LDA predicts that Mo₂NbO₈Ta [Cmm2, No. 35] (biaxial ε_∥ = -3%, (001) plane) has a theoretical band gap of 0.0 eV.
GW (G0W0@PBE) gives GeO₄Ti [Cmmm, No. 65] (lattice fixed to that of GeSiO₄) a theoretical min. direct gap of 3.391 eV.
rev-vdW-DF2 predicts that B₂InN₂Sb [P3m1, No. 156] (external pressure of 1.5 GPa) has a mean atomic volume of 12 Å³ per atom.
BLYP predicts that a two-dimensional structure of BiSc₅Se₂Te₇ (remark: doubtful) has a conduction band minimum below the vacuum level of 4.6 eV.
PBE predicts that C₂CoV₂ [Pnnm, No. 58] has an E_f of -0.1 eV/atom.
MACE-MPA-0 (machine-learned potential) gives Cd₇S₅Se₂ [R3m, No. 160] (biaxial ε_∥ = -1.5%, (0001) plane) a strain energy E_s of 3.132 meV/atom and a mean in-plane stress (negative in compression) of -1.243 GPa.
PBEsol predicts that ordered ZnS₀.₈Te₀.₂ [I4̄m2, No. 119] has a mean atomic volume of 21 Å³ per atom.
r2SCAN gives hcp Cs a density of electronic states g(E) within roughly 0.2 eV on either side of the Fermi level of 1.149 states/eV per atom, a mean Fermi velocity ⟨v_F⟩ of 6.042 10⁵ m/s and a total energy with respect to the body-centered cubic phase of 5.14 meV/atom.
PBEsol gives Al₄AsP₂Sb [Cm, No. 8] (lattice fixed to that of Ga₄P₂AsSb) a mean nearest-neighbor separation of 2.407 Å and an avg. NN distance at the Al site (4 neighbors) of 2.456 Å.
r2SCAN predicts that AlGaInSb₃ [P3m1, No. 156] (remark: without LO-TO splitting) has a highest Γ-point phonon frequency of 317 cm^-1.
LDA predicts that SrCaPb2O6 [Imm2] has a mean atomic volume of 14 Å³ per atom.
PBEsol gives Fe3Co2Pt [P4/mmm] (-2.25% biaxial strain in the (001) plane) a cell length a of 3.683 Å, a lattice constant c of 10.34 Å, a mass per unit volume of 11.38 g cm⁻³, a mean nearest-neighbor separation of 2.495 Å, a shortest bond length from Co to its first coordination sphere of 2.428 Å and a largest Co–ligand distance in the first coordination shell of 2.604 Å.
rSCAN gives HfSn2PtSe8 [C2/m] a directional harmonic mean hole mass ⟨1/m_h*⟩⁻¹ of 0.649 m₀.
rev-vdW-DF2 predicts that GeSiSb2 [R3m] has a mass per unit volume of 4.392 g cm⁻³, a mean nearest-neighbor separation of 2.632 Å, a cell length a of 4.071 Å, a lattice constant c of 27.21 Å and an avg. NN distance at the Ge site (3 neighbors) of 2.702 Å.
PBE gives GaH₂O₄Y [Pm, No. 6] a theoretical band gap of 3.1 eV.
PBE predicts that LuSBr [Pmmn] (remark: doubtful: it includes the strain energy of another functional's geometry) has an E_f of -2.1 eV/atom.